First-principles data

mBEEF predicts that a Vac(Mg)^0 center (site 3 of 3) in Mg3YPd4 [No. 123] (32-atom cell, from the pure elements) (remark: doubtful: it includes the strain energy of another functional's geometry) has a defect formation enthalpy ΔH_f of 2.77 eV.
HSEsol predicts that the (001) RhPt8Al2 surface [No. 12] (5.9 Å film) (remark: doubtful: it includes the strain energy of another functional's geometry) has a specific surface energy of 2.02 J m⁻².
WC gives Ti4N [No. 221] a near-Fermi-level density of states (DOS, window half-width ≈ 0.4 eV) of 0.976 states/eV per atom.
PBEsol predicts that Cu5Co3Ni6 [No. 8] has a near-Fermi-level density of states (DOS, window half-width ≈ 0.4 eV) of 1.112 states/eV per atom, a spin polarization P close to the Fermi level of -53.70 % and a maximum local spin moment of 1.654 μ_B.